Simulation summary

PBEsol+DMFT gives orthorhombic MnAlSi (Pnma) a largest lasting moment of a d shell in the paramagnet of 0.000 μB and a largest instantaneous moment of a d shell of 1.728 μB. PBEsol+DMFT gives monoclinic IrCuS3 (C2/m) a largest lasting moment of a d shell in the paramagnet of 0.000 μB, a largest instantaneous moment of a d shell of 0.286 μB and a mass enhancement of the quasiparticles of 1.000. PBEsol+DMFT predicts that the orthorhombic CrAl(010) surface (Pnma) (8.3 Å thin film) has a largest lasting moment of a d shell in the paramagnet of 1.591 μB, a largest instantaneous moment of a d shell of 2.628 μB and a mass enhancement of the quasiparticles of 2.090. PBEsol+DMFT gives TaVPd10 (C2/m) a largest lasting moment of a d shell in the paramagnet of 1.691 μB, a largest instantaneous moment of a d shell of 2.413 μB and a mass enhancement of the quasiparticles of 2.125. PBEsol+DMFT predicts that a Zn dopant on a Ru site in WC-type RuB (doped with 25% zinc) has a largest lasting moment of a d shell in the paramagnet of 0.031 μB and a largest instantaneous moment of a d shell of 1.502 μB. PBEsol+DMFT gives monoclinic VPd2 (C2/m) a largest lasting moment of a d shell in the paramagnet of 0.624 μB, a largest instantaneous moment of a d shell of 2.100 μB and a mass enhancement of the quasiparticles of 1.486. PBEsol+DMFT gives tetragonal MnNi4Si2Ge4 (I-42m) a largest lasting moment of a d shell in the paramagnet of 3.766 μB and a largest instantaneous moment of a d shell of 3.876 μB. PBEsol+DMFT gives the orthorhombic Mg2MnGaN4(110) surface (Pmn21) (8.5 Å thin film) a largest lasting moment of a d shell in the paramagnet of 1.905 μB and a largest instantaneous moment of a d shell of 2.406 μB. PBEsol+DMFT predicts that an As dopant on a Ni site in trirutile-type NiTa2O6 (site fraction 1/4) has a largest lasting moment of a d shell in the paramagnet of 1.878 μB and a largest instantaneous moment of a d shell of 1.918 μB. PBEsol+DMFT gives tetragonal Ir4Ru (I4/m) a largest lasting moment of a d shell in the paramagnet of 0.109 μB, a largest instantaneous moment of a d shell of 1.564 μB and a mass enhancement of the quasiparticles of 1.048. PBEsol+DMFT predicts that monoclinic Ni2GaS3 (Cc) has a largest lasting moment of a d shell in the paramagnet of 0.356 μB, a largest instantaneous moment of a d shell of 1.089 μB and a mass enhancement of the quasiparticles of 1.872. PBEsol+DMFT predicts that neutral Br on the Sn site in rhombohedral Na2MnSnBr6 (R3) (calculated in a cell of 40 atoms) has a largest lasting moment of a d shell in the paramagnet of 4.854 μB and a largest instantaneous moment of a d shell of 4.869 μB. PBEsol+DMFT predicts that a neutral Te vacancy defect (site 1 of 3) in trigonal Ti2MnTe6 (P-3m1) (calculated in a cell of 36 atoms) has a largest lasting moment of a d shell in the paramagnet of 3.512 μB and a largest instantaneous moment of a d shell of 3.666 μB. PBEsol+DMFT gives a Mn dopant on a Ni site (site 3 of 4) in monoclinic Ni4In3Bi3 (Pm) (doped with 12.5% manganese) a largest lasting moment of a d shell in the paramagnet of 3.513 μB and a largest instantaneous moment of a d shell of 3.651 μB. PBEsol+DMFT gives monoclinic CaCrF5 (C2/c) a largest lasting moment of a d shell in the paramagnet of 2.932 μB and a largest instantaneous moment of a d shell of 3.014 μB. PBEsol+DMFT predicts that a B dopant on a C site in tetragonal Ti6C2O (P42/mnm) (doped with 25% boron) has a largest lasting moment of a d shell in the paramagnet of 0.113 μB and a largest instantaneous moment of a d shell of 1.595 μB. PBEsol+DMFT predicts that a F dopant on an O site in monoclinic NiC4N2H8O4 (C2/m) (site fraction 1/8) has a largest lasting moment of a d shell in the paramagnet of 1.863 μB and a largest instantaneous moment of a d shell of 1.901 μB. PBEsol+DMFT predicts that D022 VPt3 has a largest lasting moment of a d shell in the paramagnet of 0.656 μB and a largest instantaneous moment of a d shell of 1.972 μB. PBEsol+DMFT predicts that the rhombohedral Mn3Fe2Co2(11-20) surface (R-3m) (3.6 Å thin film) has a largest lasting moment of a d shell in the paramagnet of 3.646 μB and a largest instantaneous moment of a d shell of 3.783 μB. PBEsol+DMFT gives orthorhombic Pd6AgAl2 (Fmmm) a largest lasting moment of a d shell in the paramagnet of 0.017 μB, a largest instantaneous moment of a d shell of 0.652 μB and a mass enhancement of the quasiparticles of 1.024. PBEsol+DMFT gives substitutional Ni (7-fold site) in α-B (R-3m) (site fraction 1/48) a largest lasting moment of a d shell in the paramagnet of 0.134 μB and a largest instantaneous moment of a d shell of 1.047 μB. PBEsol+DMFT predicts that hexagonal Mn4AlSnC2 (P-6m2) (remark: not the ground state) has a largest lasting moment of a d shell in the paramagnet of 1.346 μB, a largest instantaneous moment of a d shell of 2.287 μB and a mass enhancement of the quasiparticles of 2.922. PBEsol+DMFT gives a Zr dopant on a W site in cubic NbWMn4 (F-43m) (site fraction 1/4) a largest lasting moment of a d shell in the paramagnet of 0.583 μB and a largest instantaneous moment of a d shell of 2.081 μB. PBEsol+DMFT gives an Ir dopant on a Ru site (next to 1 Ag, 7 Al, 2 Co and 4 Ru) in monoclinic Ru3CoAgAl5 (Cm) (site fraction 1/9) a largest lasting moment of a d shell in the paramagnet of 1.737 μB and a largest instantaneous moment of a d shell of 1.936 μB. PBEsol+DMFT predicts that neutral Nb on the Al site (next to 4 Al, 2 Nb and 6 Ti) in orthorhombic Ti2NbCo2Al3 (Pmm2) (calculated in a cell of 32 atoms) has a largest lasting moment of a d shell in the paramagnet of 0.441 μB and a largest instantaneous moment of a d shell of 1.746 μB. PBEsol+DMFT gives a vanadium dopant on a Sr site in orthorhombic SrHfO3 (Pnma) (site fraction 1/8) a largest lasting moment of a d shell in the paramagnet of 2.906 μB and a largest instantaneous moment of a d shell of 2.970 μB. PBEsol+DMFT gives the (100) surface of HfCrN (P4/nmm) (6.2 Å film) a largest lasting moment of a d shell in the paramagnet of 0.723 μB, a largest instantaneous moment of a d shell of 2.235 μB and a mass enhancement of the quasiparticles of 1.368. PBEsol+DMFT predicts that monoclinic Mn2Co2Ni5 (C2/m) has a largest lasting moment of a d shell in the paramagnet of 3.449 μB and a largest instantaneous moment of a d shell of 3.633 μB. PBEsol+DMFT gives a Hg dopant on a Ga site in MAX-phase Ti2GaN (site fraction 1/8) a largest lasting moment of a d shell in the paramagnet of 0.118 μB and a largest instantaneous moment of a d shell of 1.555 μB. PBEsol+DMFT predicts that a neutral Li vacancy in LiCa2RuO6 (P21/c) (40-atom cell) has a largest lasting moment of a d shell in the paramagnet of 0.408 μB and a largest instantaneous moment of a d shell of 1.729 μB. PBEsol+DMFT predicts that a slab model of the (0001) surface of Mn2Ga2Si (≈10-Å-thick layer with the outermost Ga substituted by Pb, indices in the ordered crystal's lattice basis) has a largest lasting moment of a d shell in the paramagnet of 1.996 μB and a largest instantaneous moment of a d shell of 2.662 μB. PBEsol+DMFT predicts that orthorhombic TlInCuCl2Br2 (Cmcm) has a largest lasting moment of a d shell in the paramagnet of 0.002 μB, a largest instantaneous moment of a d shell of 0.150 μB and a mass enhancement of the quasiparticles of 1.000.